Simulation summary

Task: estimate the TPSS result for tetragonal ordered Ba₀.₅Sr₀.₅H₂ in P4/mmm, #123.
Answer: ΔE_f -0.54 eV per atom

Task: estimate the SevenNet-l3i5 (machine-learned potential) result for an atomically thin sheet of ordered Mg₀.₅Zn₀.₅Br₂.
Answer: ΔE_f -1.26 eV per atom